First-principles data

r2SCAN+D3(BJ) run on delta-GaSe, -1% uniaxial strain along [11-20] finished: mean transverse normal strain = 0.224 %
r2SCAN run on intermetallic MoCuPt in I4mm finished: ρ_ph(300 K) in the ab plane = 15.18 micro-ohm cm, phonon resistivity ρ_ph parallel to c at T = 300 K = 19.24 micro-ohm cm, dimensionless electron–phonon coupling λ_el-ph = 0.356, electron mean free path at 300 K = 7.887 nm